With r2SCAN, we obtain for Si on Zn's site with added H near the interface of amorphous Al2O3 on amorphous InGaZn4O7 (2.6 Å into the amorphous InGaZn4O7 from interface 1) (remark: one site in one model; this method missed its lab check) a r(O-H) at charge +3 of 0.967 angstrom, a harmonic O-H stretch wavenumber, charge state +3 of 3716 cm-1, an anharmonic O-H stretch wavenumber, charge state +3 of 3533 cm-1, a harmonic ν̃(O–D) for defect charge +3 of 2705 cm-1 and an anharmonic stretch wavenumber of the O-D bond, charge +3 of 2608 cm-1.
With r2SCAN, we obtain for an O vacancy with added H near the interface of amorphous HfO2 on amorphous In3GaZn2O8 (0.5 Å into the amorphous In3GaZn2O8 from interface 1) (remark: one site in one model; the passivant doesn't stay bonded at the defect; this method missed its lab check) a r(O-H) at charge +3 of 0.972 angstrom, a harmonic O-H stretch wavenumber, charge state +3 of 3615 cm-1, an anharmonic O-H stretch wavenumber, charge state +3 of 3421 cm-1, a harmonic ν̃(O–D) for defect charge +3 of 2632 cm-1 and an anharmonic stretch wavenumber of the O-D bond, charge +3 of 2528 cm-1.
With r2SCAN, we obtain for an O monovacancy with additional H and F near the interface of amorphous InGaZnO₄ capped with amorphous SiO₂ (model 2) (0.5 Å into the a-InGaZnO₄ from interface 1) (remark: one site in one model; this method missed its lab check) a r(O-H) at charge +2 of 0.977 angstrom, a harmonic O-H stretch wavenumber, charge state +2 of 3482 cm-1, an anharmonic O-H stretch wavenumber, charge state +2 of 3212 cm-1, a harmonic ν̃(O–D) for defect charge +2 of 2535 cm-1 and an anharmonic stretch wavenumber of the O-D bond, charge +2 of 2393 cm-1.
With r2SCAN, we obtain for an O vacancy with added H and F near the interface of amorphous HfO2 on amorphous In2O3 (0.0 Å into the amorphous HfO2 from interface 1) (remark: one site in one model; this method missed its lab check) a r(O-H) at charge +2 of 0.970 angstrom, a harmonic O-H stretch wavenumber, charge state +2 of 3664 cm-1, an anharmonic O-H stretch wavenumber, charge state +2 of 3476 cm-1, a harmonic ν̃(O–D) for defect charge +2 of 2668 cm-1 and an anharmonic stretch wavenumber of the O-D bond, charge +2 of 2567 cm-1.
With r2SCAN, we obtain for an O vacancy with added 2 H near the interface of amorphous Al2O3 on amorphous InGaZnO4 (1.6 Å into the amorphous InGaZnO4 from interface 2) (remark: one site in one model; the passivant doesn't stay bonded at the defect; this method missed its lab check) a r(O-H) at charge +4 of 0.982 angstrom, a harmonic O-H stretch wavenumber, charge state +4 of 3417 cm-1, an anharmonic O-H stretch wavenumber, charge state +4 of 3159 cm-1, a harmonic ν̃(O–D) for defect charge +4 of 2488 cm-1 and an anharmonic stretch wavenumber of the O-D bond, charge +4 of 2352 cm-1.
Calculations on interstitial hydrogen in amorphous Ga₂O₃ (q = 0, hydroxyl site: O coordinated by Ga (1.89 Å), Ga (2.11 Å), next O 2.61 Å away from H) with r2SCAN (remark: a learned potential made the glass) yield an O–H distance of 0.978 angstrom and a q_Bader(H) of 0.56 e.
With r2SCAN, we obtain for Al on In's site with added H near the interface of amorphous Al2O3 on bixbyite In2O3(001) (1.1 Å into the bixbyite In2O3 from interface 1) (remark: one site in one model; this method missed its lab check) a r(O-H) at charge +1 of 0.992 angstrom, a harmonic O-H stretch wavenumber, charge state +1 of 3140 cm-1, an anharmonic O-H stretch wavenumber, charge state +1 of 2781 cm-1, a harmonic ν̃(O–D) for defect charge +1 of 2286 cm-1 and an anharmonic stretch wavenumber of the O-D bond, charge +1 of 2099 cm-1.
With ωB97X-D3(BJ), we obtain for gaseous Hmmp (name: 1-methoxy-2-methyl-2-propanol) a bond length r(O-H) of 0.967 angstrom.
With r2SCAN, we obtain for an As dangling bond (backed by one Al, one Ga and one In) with added OH near the interface of Al2O3 on As-terminated In0.5Ga0.5As(001) (0.8 Å from interface 2 on the In₀.₅Ga₀.₅As side, bottom As-terminated In₀.₅Ga₀.₅As(001) surface in contact with Al₂O₃) (remark: one site in one model; the passivant doesn't stay bonded at the defect; the defect moves or rebonds away from this site; this method missed its lab check) a r(O-H) at charge -1 of 0.961 angstrom, a harmonic O-H stretch wavenumber, charge state -1 of 3786 cm-1, an anharmonic O-H stretch wavenumber, charge state -1 of 3596 cm-1, a harmonic ν̃(O–D) for defect charge -1 of 2756 cm-1 and an anharmonic stretch wavenumber of the O-D bond, charge -1 of 2655 cm-1.